DFT results

O-deficient, Gd-doped monoclinic Hf0.5Zr0.5O2 (P21/c), 6.25% of cation sites holding Gd and 1.56% of O sites empty for charge neutrality, εxx = εyy = +3% referred to the polar phase's (001) plane, this phase's own lowest-energy orientation, one SQS realization, Hf15Zr15Gd2O63; DFT-PBEsol (remark: not checked against measurements); energy relative to the polar orthorhombic Pca2_1 film: -105.7 meV per formula unit
the reaction Mo(cyclo[CCHCHCHCHCH])* → Mo* + cyclo[CCHCHCHCHCH]* on Mo(321) precovered with 7.2 C per nm², 1.11 nm² cell; RPBE//rev-vdW-DF2 (remark: the surface itself rearranges; the layer rearranges into a higher form than its reference, and a lower one may exist; the barrier may be far too high, as the path may not begin at the reactant's lowest pose); Ea from the adsorbed reactant: 0.97 eV; Ea of the reverse step, with the products adsorbed apart as the reference: 1.24 eV
Si(100)-(2×1), with one H on each dimer atom, inhibitor layer of butylphosphonic acid (bound by BuPO3H2 + H* → PC4H10O3* + H2), 1.18 nm² cell; r2SCAN+rVV10 (remark: this method missed its lab check on layers' densities and losses; this layer may not form); maximum coverage before sites run out or added molecules gain over 0.5 eV less than the first: 5.1 molecules per nm²
hydroxylated α-Al2O3(0001), with 15.3 bridging OH per nm², reaction O-Hf(NEtMe)3* + H2O → O-Hf(NEtMe)2(OH)* + HNEtMe (co-reactant's ligand exchange; following O-H* + Hf(NEtMe)4 → O-Hf(NEtMe)3* + HNEtMe; the grafted Hf is bonded to one O and two OH of the surface), 1.37 nm² cell; transition-state theory on RPBE//r2SCAN+rVV10 (remark: r2SCAN+rVV10 missed its lab check on barriers); log10 of the number of barrier crossings per second per free site from the gas at 1 Torr, 100 °C: -6.8; log10 of the number of barrier crossings per second per free site from the gas at 1 Torr, 200 °C: -4.8; log10 of the number of barrier crossings per second per free site from the gas at 1 Torr, 300 °C: -3.5; log10 of the number of barrier crossings per second per free site from the gas at 1 Torr, 400 °C: -2.5; log10 of the rate coefficient in s⁻¹ for crossing the barrier out of the adsorbed state at 100 °C: 1.3; log10 of the rate coefficient in s⁻¹ for crossing the barrier out of the adsorbed state at 200 °C: 3.8
O vacancy near the Si4O5N2-on-Si(001) interface after F addition to the defect, in the amorphous Si4O5N2, 0.3 Å away from interface 1; DFT (r2SCAN) (remark: one site in one model; not checked against measurements); Eb(F) at constant q = 0 (vs. free F atom, Eb > 0 means bound): 4.64 eV; energy required to remove F as a free atom with EF at the center of the Si bandgap: 4.64 eV; energy required to remove F as a free atom with EF at the bottom of the Si conduction band: 4.76 eV
am-Ga2O3, Ga atom (neighbours O at 1.87, 1.93, 1.96, 1.96 and 2.19 Å; nearest metal Ga at 2.96 Å; 4.47 Å from the defect) at an O vacancy holding two H (charge +1; as one H on metal and a hydroxyl; the missing O was bonded to 3 Ga; nearest metals Ga at 1.9 Å, Ga at 1.9 Å, Ga at 2.5 Å, Ga at 3.3 Å and Ga at 3.5 Å); HSE06 on r2SCAN geometries (remark: a learned potential made the glass; this form is never the stable one in HSE06); spin-up minus spin-down s-electron count in the atomic PAW sphere: 0.004 electrons; p spin population ρp inside the atom's PAW sphere: 0.001 electrons; d contribution to the atomic spin moment inside the PAW sphere: 0.001 electrons
gaseous Ru(NH3), name: ammineruthenium; B2GP-PLYP-D3(BJ)//ωB97X-D3(BJ) (remark: not checked against measurements; a ground state's spin is unsure; spin-contaminated); vertical electron affinity: 0.37 eV
W in Im-3m, interstitial N at the 1/2⟨111⟩ screw dislocation, Burgers vector 1/2⟨111⟩, line along ⟨111⟩, one defect per 8.2 Å of line; DFT-PBEsol (remark: the same calculation in r2SCAN missed its lab check); binding energy to the dislocation (positive = attractive): 1.81 eV
gaseous MoEtCl⁻, sextet, rearranged, anion of: chloro(ethyl)molybdenum; r2SCAN-D4//ωB97X-D3(BJ); relative electronic energy of the quartet state (sextet = 0): 0.52 eV
Rh_2 cluster on the clean TiN(100) surface, unreacted adsorbed state; RPBE (remark: the same calculation in r2SCAN+rVV10 missed its lab check); energy of the heaped or upright form less the flat-lying form: 1.36 eV
Cl at the Cu(111)/TaN(0001) coincidence interface with N-terminated WC-type TaN, solute coverage 1 atom per 0.66 nm², 4:3 coincidence cell, 30° rotation, TaN strained -0.6% and -0.6%; DFT (r2SCAN) (remark: this method missed its lab check; an idealized interface, with no sites tried inside the TaN; the fracture surfaces are metastable; the host has moments that may be an artifact); Rice-Wang embrittlement energy per solute atom, signed negative for embrittlers and positive for cohesion enhancers, solute ending up on the Cu fracture surface: -3.57 eV; ΔW_sep per unit area, solute staying with the Cu slab on separation: -0.86 J m⁻²
WC in P-6m2, oxygen at an interstitial site, lowest-energy site, O coordinated by 3 W and 6 C; DFT (r2SCAN); shortest O-W interatomic distance: 1.86 angstrom; shortest O-C interatomic distance: 2.31 angstrom; distance from O to the nearest ideal W lattice site: 1.68 angstrom
[GeCl(H2O)2]⁺ cation in water, S = 0 state in trigonal-pyramidal geometry; B3LYP-D4/C-PCM with 12 explicit outer waters; average Ge–Cl bond length: 2.305 angstrom; mean Ge–O(water) bond distance: 2.013 angstrom; no. of H-bonds donated to outer H₂O: 4; total number of HBs accepted from the outer solvating waters: 1
Cl/Si0.5Ge0.5(100)-(2×1) at a coverage of one Cl on each dimer atom, etch step (*Ge)2SiCl2 + HCl(g) → (*Ge)SiCl3 + *GeH (HCl breaking the Si-Ge back bond; once the site has reacted with 1 HCl), Si site with initial bond lengths Si-Cl 2.05, 2.07 Å and Si-Ge 2.40, 2.41 Å, breaking the 2.41 Å bond, 1.22 nm² cell; rev-vdW-DF2//r2SCAN+rVV10 (remark: r2SCAN+rVV10 missed its lab check on barriers; includes the strain of a crowded layer; one random arrangement of the alloy; other bonds change too); Ea (reverse): 0.85 eV
the hcp Ru(0001) / C40 NbSi2(0001) junction, listed from the bottom up, matched at 3:1 surface cells, strained by up to 1.2%, close-packed rows parallel; DFT-PBEsol (remark: the same calculation in r2SCAN missed its lab check; an idealized interface; a lower structure may exist); work of adhesion of NbSi2 on Ru: 5.30 J m⁻²
reaction Al(hfac)(CH3)* → Al(CH3)* + hfac* on Cu(111), hfac: hexafluoroacetylacetonate; harmonic transition-state theory on RPBE//rev-vdW-DF2; log10 k_fwd (s⁻¹) at 200 °C: -3.7; log10 k_fwd (s⁻¹) at 300 °C: -0.5; log10 k_fwd (s⁻¹) at 400 °C: 1.6; log₁₀(k_−1/s⁻¹), reverse step, per site with θ = 1 for each reacting adsorbate, T = 300 °C: 13.1
electron-impact cracking of SnF2(OH)2 gas to SnF(OH)2⁺ + F + 2e⁻; ωB97M-V//ωB97X-D3(BJ) (remark: not checked against measurements); thermodynamic energy threshold E_thr at 0 K: 13.40 eV
a 5-layer stack of WSe2 in AbA CaC AcA CbC BcB stacking, sites lettered from the bottom, anions in capitals; rev-vdW-DF2 (remark: not checked against measurements); fixed lattice constant (a = a_monolayer): 3.299 angstrom; binding energy per pair of adjacent layers: 22.79 meV/Å²; potential step ΔV (upper minus lower vacuum): -0.1 mV; 2D polarization Pz (+z upward, normal to the layers): -0.001 pC/m
rutile MgF2 in P42/mnm, Sb on Mg's site; DFT (r2SCAN); shortest Sb–F bond length, q = +3: 1.89 angstrom; antimony displacement from the lattice site in the +3 charge state: 0.00 angstrom; shortest Sb–F bond length, q = +2: 2.01 angstrom; antimony displacement from the lattice site in the +2 charge state: 0.01 angstrom; shortest Sb–F bond length, q = 0: 2.18 angstrom; antimony displacement from the lattice site in the 0 charge state: 0.03 angstrom
shorted FeCAP made of (001)-oriented Pca21 ZrO2 and (0001)-oriented, nitrogen-terminated WN electrodes, film: 8 cation layers, single domain, electrodes: NiAs-type WN strained to film, interfaces: abrupt, polarization reference: cubic fluorite; TASK on r2SCAN+rVV10 geometries (remark: the same calculation in r2SCAN+rVV10 missed its lab check; the electrode is strained by up to 6.8%; an electrode reconstructed; includes any change in the interface's bonding); ΔΦB for electrons (P away from electrode − P toward electrode): -1.81 eV
C2H6 on an initially clean (111) surface of Cu2O, molecular adsorption, coverage 0.81 nm⁻²; r2SCAN+rVV10; shortest bond from adsorbate C to surface Cu: 2.29 angstrom; shortest bond from adsorbate H to surface Cu: 1.85 angstrom; largest Δr(C–H) upon adsorption: 0.030 angstrom; largest adsorption-induced change in C-C bond length: -0.002 angstrom
HfPtAl in P-62c, after r2SCAN structural relaxation; PBEsol + Boltzmann transport with a constant mean free path (remark: the same calculation in r2SCAN missed its lab check; so anisotropic that a polycrystal's value can lie far from the mean); single-band carrier concentration at 295 K from the absolute value of the mean RH: 0.702 ×10²² cm⁻³; Hall-effect mobility at 295 K per nm of carrier mean free path: 3.19 cm2/V·s
the gas-phase dissociation BrF⁺ → Br⁺ + F; ωB97M-V//ωB97X-D3(BJ) (remark: not checked against measurements); dissociation energy (T = 0 K): 2.61 eV
GeS2 in non-crystalline form, reaction Ge-S + HF → Ge-F + H-S of one molecule with one Ge-S bond, single typical site: bond length 2.23 Å, Ge under attack with 4 S neighbors, departing S with 2 Ge neighbors and a bond angle of 109°; PBE0-D3(BJ) on r2SCAN+rVV10 geometries (remark: not checked against measurements; a learned potential made the glass); encounter complex energy relative to the infinitely separated molecule and glass: 0.06 eV
(O2)_i in low-density a-InGaZnO4 (ρ = 5.24 g cm⁻³), at a void-edge site hosting molecular O2 (S = 1) at q = 0, neither O coordinated to a metal; HISS (remark: a learned potential made the glass; not checked against measurements, and a related check on crystals missed; one site in one model; includes a lasting rearrangement of the glass); trap depth Ec − Et (0/2-): 1.12 eV; trap depth Ec − Et (0/-): 0.88 eV; trap depth Ec − Et (-/2-): 1.36 eV
gas-phase reaction PI → P + I; PBE0-D3(BJ); bond dissociation enthalpy at 298 K: 225.8 kJ/mol; reaction entropy change at 298 K, 1 bar: 88 J/(mol K)
wurtzite AlN in P63mc, Co on Al's site; DFT (r2SCAN); net atomic charge of Co from Bader analysis, defect charge state +2: 1.33 e; net atomic charge of Co from Bader analysis, defect charge state 0: 1.34 e; net atomic charge of Co from Bader analysis, defect charge state -1: 1.08 e; net atomic charge of Co from Bader analysis, defect charge state -2: 0.64 e
CCH2CH2CHCCH2CHC adsorbed on the Ir (211) facet; rev-vdW-DF2 (remark: this method missed its lab check); E_form using CH4 gas and H2 gas as references: 5.91 eV
amorphous mixed oxide of indium, gallium and zinc in the atomic proportions 5:1:6, Zn atom (bonded to 3 O and 1 H; to 4 O without the defect; 1.86 Å from the defect) at an O vacancy holding one H (charge +1; as H on metal; the missing O was bonded to 1 In, 1 Ga and 1 Zn; nearest metals Ga at 1.8 Å, Zn at 2.0 Å, In at 2.5 Å, Zn at 3.3 Å and In at 3.8 Å); LAK on r2SCAN geometries (remark: such values missed their lab check; a learned potential made the glass); electric quadrupole interaction constant C_Q(⁶⁷Zn): 25.2 MHz
isolated neutral He–He atom pair, pair energy minus the sum of the isolated-atom energies, lowest state found; scalar-relativistic CCSD(T) (remark: the same calculation in r2SCAN missed its lab check on noble gases' repulsion below 80 eV); E_int at R = 0.7 Å: 12.98 eV; E_int at R = 0.8 Å: 8.821 eV; E_int at R = 0.9 Å: 5.950 eV; E_int at R = 1 Å: 3.986 eV; E_int at R = 1.1 Å: 2.654 eV; E_int at R = 1.2 Å: 1.756 eV
the aqueous cleavage of the Si-N bond of Si(OSiH3)3-NHSiH3 (a cluster model of silicon oxynitride) by F⁻, 3 further explicit waters, etchant at 1 mol/L, associative path; ωB97M-V/C-PCM//B3LYP-D4 (remark: this method missed its lab check; the change with temperature is unreliable; ωB97M-V's Si-N barriers are far below those from measured etch rates); log10 of the Eyring rate constant per bond (s⁻¹) at 80 °C and 1 M etchant: -1.4
cluster of 6 Ta atoms on a MoS2 monolayer, lowest-energy structure found, unreacted with the surface; HSE06+D3(BJ)//r2SCAN+rVV10 (remark: the same calculation in r2SCAN+rVV10 missed its lab check; rests on an intact structure that is metastable against reacting with the surface; the program warned about an electronic state); binding energy per atom relative to isolated adatoms (positive = bound): 2.68 eV; binding energy per atom relative to free atoms (positive = bound): 5.73 eV